DFT results

Within PBEsol, Hf6NO (R-3) is found to have a lowest optical phonon frequency at Γ (imaginary shown as negative) of 90.03 cm-1.
SrScS2 (R-3m) was studied in PET-OMAD-S (machine-learned potential), where its lowest optical phonon frequency at Γ (imaginary shown as negative) equals 148.8 cm-1.